Computed values

With MACE-MPA-0 (machine-learned potential), we obtain for ordered Hf<sub>0.5</sub>Zr<sub>0.5</sub>B<sub>2</sub> (space group P6/mmm, no. 191) a lowest optical phonon at the zone centre (negative if imaginary) of 172.8 cm⁻¹.
Calculations on ordered HgS<sub>0.4</sub>Te<sub>0.6</sub> (space group I-4m2, no. 119) with LDA yield a lowest optical phonon at the zone centre (negative if imaginary) of 12.23 cm⁻¹.
With GGA-PBEsol, we obtain for Ag2SnSeTe2 (space group Cmc21) a lowest optical phonon at the zone centre (negative if imaginary) of 20.94 cm⁻¹.
Calculations on ZrTaCSn (space group P-3m1, no. 164) with GGA-PBEsol yield a lowest optical phonon at the zone centre (negative if imaginary) of 66.37 cm⁻¹.
With GGA-PBEsol, we obtain for Ta<sub>2</sub>MoCo (space group P4/mmm, no. 123) a lowest optical phonon at the zone centre (negative if imaginary) of 87.29 cm⁻¹.
With SevenNet-l3i5 (machine-learned potential), we obtain for Y4CoPd (space group C2/c) a lowest optical phonon at the zone centre (negative if imaginary) of 26.19 cm⁻¹.
Calculations on Mg<sub>2</sub>Al<sub>2</sub>Se<sub>3</sub>Te<sub>2</sub> (space group P-3m1, no. 164) with MACE-MPA-0+D3(BJ) (machine-learned potential) yield a lowest optical phonon at the zone centre (negative if imaginary) of 30.24 cm⁻¹.
With SevenNet-0 (machine-learned potential), we obtain for La6Co2N (space group C2/m) (remark: doubtful: it relaxed to a cell whose proportions differ from the given one's by over 8%) a lowest optical phonon at the zone centre (negative if imaginary) of 10.08 cm⁻¹.
With GGA-PBEsol, we obtain for Ba2Ag3In6 (space group P-62m) a lowest optical phonon at the zone centre (negative if imaginary) of 46.78 cm⁻¹.
With EAM (force field), we obtain for TiNi<sub>2</sub>CuAl<sub>2</sub> (space group Amm2, no. 38) a lowest optical phonon at the zone centre (negative if imaginary) of -74.01 cm⁻¹.
With PET-MAD-S 1.6 (machine-learned potential), we obtain for Lu<sub>2</sub>MoO<sub>6</sub> (space group I-42m, no. 121) a lowest optical phonon at the zone centre (negative if imaginary) of 71.08 cm⁻¹.
Calculations on PbCdOCl<sub>2</sub> (space group P2<sub>1</sub>/c, no. 14) with SevenNet-0 (machine-learned potential) yield a lowest optical phonon at the zone centre (negative if imaginary) of 19.24 cm⁻¹.
Calculations on ScAuZnAl (space group F-43m) with GGA-PBEsol yield a lowest optical phonon at the zone centre (negative if imaginary) of 105.8 cm⁻¹.
Calculations on In<sub>2</sub>SnSe (space group I-42d, no. 122) with PET-OMat-S+D3(BJ) (machine-learned potential) yield a lowest optical phonon at the zone centre (negative if imaginary) of 21.49 cm⁻¹.
Calculations on Li<sub>2</sub>IrSi<sub>3</sub> (space group P6<sub>3</sub>/mmc, no. 194) with MACE-MPA-0 (machine-learned potential) yield a lowest optical phonon at the zone centre (negative if imaginary) of 72.03 cm⁻¹.
With MACE-MPA-0 (machine-learned potential), we obtain for NbW2Mo (space group Immm) a lowest optical phonon at the zone centre (negative if imaginary) of 154.9 cm⁻¹.
With r²SCAN, we obtain for Mg2MnNi3 (space group P63/mmc) a lowest optical phonon at the zone centre (negative if imaginary) of 107.2 cm⁻¹.
Calculations on SrRuOsO<sub>6</sub> (space group P312, no. 149) with SevenNet-l3i5 (machine-learned potential) yield a lowest optical phonon at the zone centre (negative if imaginary) of 109.5 cm⁻¹.
Calculations on Pt8Ag (space group P-31m) with GGA-PBEsol yield a lowest optical phonon at the zone centre (negative if imaginary) of 71.09 cm⁻¹.
Calculations on MgRuRhSi (space group F-43m, no. 216) with SevenNet-l3i5 (machine-learned potential) yield a lowest optical phonon at the zone centre (negative if imaginary) of 176.6 cm⁻¹.
With PET-MAD-S 1.6 (machine-learned potential), we obtain for MoIr<sub>8</sub> (space group I4/mmm, no. 139) a lowest optical phonon at the zone centre (negative if imaginary) of 87.38 cm⁻¹.
Calculations on LaAg3Sb2 (space group P-3m1) with PET-OMat-S (machine-learned potential) yield a lowest optical phonon at the zone centre (negative if imaginary) of 54.15 cm⁻¹.
With GGA-PBEsol, we obtain for Sc5C (space group R-3m) a lowest optical phonon at the zone centre (negative if imaginary) of 45.67 cm⁻¹.
With GGA-PBEsol, we obtain for In<sub>2</sub>AlNAs<sub>2</sub> (space group P3m1, no. 156) a lowest optical phonon at the zone centre (negative if imaginary) of 45.17 cm⁻¹.
With MACE-MPA-0 (machine-learned potential), we obtain for ordered YTe<sub>0.5</sub>S<sub>0.5</sub> (space group R3m, no. 160) a lowest optical phonon at the zone centre (negative if imaginary) of 111.8 cm⁻¹.
Calculations on CrFe<sub>5</sub>Ni<sub>6</sub> (space group C2/m, no. 12) with PET-OMat-S (machine-learned potential) yield a lowest optical phonon at the zone centre (negative if imaginary) of 119.3 cm⁻¹.
Calculations on Sc<sub>6</sub>Zn<sub>5</sub>Si (space group Cmmm, no. 65) with GGA-PBEsol yield a lowest optical phonon at the zone centre (negative if imaginary) of 53.82 cm⁻¹.
Calculations on ordered GeS<sub>0.4</sub>Se<sub>0.4</sub>Te<sub>0.2</sub> (space group Cm, no. 8) with MACE-MPA-0 (machine-learned potential) (remark: doubtful: it relaxed to a cell whose proportions differ from the given one's by over 8%) yield a lowest optical phonon at the zone centre (negative if imaginary) of 47.45 cm⁻¹.
With GGA-PBEsol, we obtain for MgCd3HgTe5 (space group Cm) a lowest optical phonon at the zone centre (negative if imaginary) of 22.10 cm⁻¹.
With GGA-PBEsol, we obtain for Zr2Ta3Ir (space group P63/mmc) a lowest optical phonon at the zone centre (negative if imaginary) of 84.62 cm⁻¹.
With GGA-PBEsol, we obtain for Ba2Nb2O7 (space group C2/m) a lowest optical phonon at the zone centre (negative if imaginary) of 58.49 cm⁻¹.
With GGA-PBEsol, we obtain for ZnBi<sub>2</sub>O<sub>4</sub> (space group C2/m, no. 12) (remark: doubtful: two programs disagree under PBEsol) a lowest optical phonon at the zone centre (negative if imaginary) of 14.62 cm⁻¹.